First-principles data

Compound & Symmetry & System & Method & Net moment [μB/atom] \\
\hline
OsMn$_4$Si & P2/m, No. 10 & - & r2SCAN & 2.13 \\
Y$_3$CeS$_6$ & P2$_1$/m, No. 11 & - & r2SCAN & 0.10 \\
Al$_6$Ni$_2$Co$_3$Rh & C2/m, No. 12 & (0 0 1) facet, 6.1 Å film & r2SCAN & 0.15 \\
MnSnS4 & P2/m & sheet, 3 layers & LDA & 0.47 \\
NiCo$_4$ & Immm, No. 71 & - & r2SCAN & 1.58 \\
V$_2$ZrHf$_2$Se$_{10}$ & C2/m, No. 12 & sheet, 1 layer & BEEF-vdW & 0.15 \\
CoW & R$\bar{3}$m, No. 166 & (10$\bar{1}$0) facet, 6.2 Å film & HSE06 & 0.81 \\
Rh$_5$NiPt$_4$Co$_4$ & Pm, No. 6 & - & BEEF-vdW & 0.76 \\